- Cu2InScO4 (P-3m1), (11-20) surface, 8.1 Å film: r2SCAN electron affinity (EA) 3.6 eV